{"formula": "MgSrSe₄", "sg": "I222", "xc": "WC", "volume [Å³/atom]": 25}